First-principles data

When a H_i center in inverse spinel magnesium gallate in #91 is calculated with hybrid DFT (HSE06), the E(+/-) - E_VBM is 4.39 eV and the E_CBM - E(+/-) is 0.37 eV.
We ran r2SCAN with HSE06 band edges on a Be_Si center in α-silicon nitride (site 6c at 0.09 0.83 0.29) (remark: further charges may be stable) and found that its PL FWHM (300 K, electron capture, initial charge -1) is 0.61 eV.
When a Be_B center in Ra2B5O9I in #34 (site 4c at 0.18 0.3 0.5, in the growth that favours it most) is calculated with r2SCAN with HSE06 band edges (remark: further charges may be stable), the defect formation energy at the valence band maximum (q = 0) is 1.77 eV and the defect formation energy at the valence band maximum (q = -1) is 3.51 eV.
When niobium diselenide in #194 is calculated with r2SCAN+rVV10, the energy per unit area required to peel a layer from the bulk is 21.8 meV Å⁻², the per-atom exfoliation energy is 76 meV/atom, the interlayer binding energy for an energetically more favourable stacking is 22.4 meV Å⁻² and the single-layer ionisation potential is 5.61 eV.
We ran r2SCAN+U on the (100) ZnMnSi2O6 surface in #15 (outermost layer O, subsurface O, Si, a half-occupied layer of O and ZnMn) and found that its surface relaxation Δz of the outer O atoms (relative to the slab center, outward positive) is -2.51 angstrom.
When a (110) slab of scandium tungsten oxide Sc3WO7 in #20 (outermost layer a half-occupied layer of O, subsurface 2 O, O, Sc2W2, O, 2 O, 2 O and 2 O, from the bulk band edges) is calculated with r2SCAN+U, the ionization potential (IP) is 6.00 eV.
When Pm on Ba's site in scheelite-type BaMoO4 in I41/a is calculated with hybrid DFT (HSE06) (remark: further charges may be stable; 4f levels left out), the E(+/0) - E_VBM is 4.98 eV and the E_CBM - E(+/0) is 0.60 eV.
We ran DFT (r2SCAN) on the (101) distrontium rhodate surface in #139 (outermost layer a half-occupied layer of O, subsurface Sr) and found that its half the trace of the surface stress tensor (tensile positive) is 0.9 N/m.